Simulation summary

Q: What does PBE give for ZnBeHgCdS4 (Cm)?
A: The ΔE_mix vs. P3m1 CdHgZn2S4 and P3m1 CdHgBe2S4 is -1.225 meV/atom.